{"compound": "tetragonal Cu2Ge", "space_group": "P4/nmm", "system": "neutral copper-on-germanium antisite, simulation box of 24 atoms", "method": "DFT (r2SCAN)", "density of states within about 0.4 eV of the Fermi level [states/eV per atom]": 0.339}
{"compound": "tetragonal FeGeHf", "space_group": "I4/mmm", "system": "(001) face, thickness t = 19.7 Å", "method": "DFT (PBEsol)", "magnetic moment [μB/atom]": 0.32}
{"compound": "VMoIr6", "space_group": "P-6m2", "system": "neutral Mo-on-Ir antisite (site 2 of 2), 24-atom cell, from the pure elements", "method": "hybrid DFT (HSE06)", "remark": "doubtful: it includes the strain energy of another functional's geometry", "formation energy [eV]": 0.45}
{"compound": "NbW2Mo3", "space_group": "Cmmm", "system": "(100) surface, 9.0 Å film", "method": "r2SCAN+SOC", "surface energy [J/m2]": 3.07}